First-principles data

PBEsol gives Zn6S3Se2Te (P31m) an electron effective mass m* of 0.14 m_0.
PBEsol predicts that AlPSSe3 (P1) has an electron effective mass m* of 0.58 m_0.
PBEsol predicts that ordered Ba0.25Ca0.75O (P6_3/mmc) has an electron effective mass m* of 0.77 m_0.
r2SCAN gives Na3LiBe2S4 (Cm) (remark: doubtful) an electron effective mass m* of 0.39 m_0.
LDA gives LiTlBr2 (Cmcm) an electron effective mass m* of 0.44 m_0.
PBEsol gives Cu2CdSiTeS3 (Cm) an electron effective mass m* of 0.15 m_0.
PBEsol gives LiBeAs (P6_3/mmc) an electron effective mass m* of 0.24 m_0.
LDA gives ScNaTe2 (P-42_1m) (remark: doubtful) an electron effective mass m* of 0.53 m_0.
r2SCAN predicts that Al7P2Sb5 (R3m) has an electron effective mass m* of 0.18 m_0.
r2SCAN predicts that Cd3Zn2STe4 (R3m) has an electron effective mass m* of 0.12 m_0.
r2SCAN gives SrMgAsBr (P4/nmm) an electron effective mass m* of 0.33 m_0.
PBEsol predicts that CaMgS2 (Cmcm) has an electron effective mass m* of 0.56 m_0.